First-principles data

r²SCAN+rVV10 gives monoclinic (P21/c) HfO2 with Sc on 12.5% of the cation sites and compensating vacancies on 3.12% of the O sites (stress-free, one quasi-random Hf28Sc4O62 cell) a mean Bader charge of Sc of 2.11 e, a mean Bader charge of Hf of 2.71 e and a mean Bader charge of O of -1.36 e.
r²SCAN+rVV10 predicts that Sc-doped antipolar orthorhombic Pbca Hf₀.₅Zr₀.₅O₂ with 6.25% Sc on the cation sites and 1.56% charge-compensating O vacancies on the O sites (clamped to the polar phase's (001) plane at -1% biaxial strain, in its own lowest orientation, one quasi-random Hf15Zr15Sc2O63 cell) has a mean Bader charge of Sc of 2.11 e, a mean Bader charge of Hf of 2.73 e, a mean Bader charge of Zr of 2.69 e and a mean Bader charge of O of -1.35 e.
r²SCAN+rVV10 predicts that Sc-doped polar orthorhombic Hf₀.₂₅Zr₀.₇₅O₂ (Pca2₁) with Sc on 6.25% of cation sites and charge-compensating vacancies on 1.56% of O sites (stress-free, one quasi-random Zr23Hf7Sc2O63 cell) has a mean Bader charge of Sc of 2.12 e, a mean Bader charge of Zr of 2.69 e, a mean Bader charge of Hf of 2.72 e and a mean Bader charge of O of -1.35 e.
r²SCAN+rVV10 gives polar orthorhombic (Pca21) HfO2 with Sc on 6.25% of the cation sites and compensating vacancies on 1.56% of the O sites ((001) film at -3% biaxial strain, one quasi-random Hf30Sc2O63 cell) a mean Bader charge of Sc of 2.10 e, a mean Bader charge of Hf of 2.72 e and a mean Bader charge of O of -1.36 e.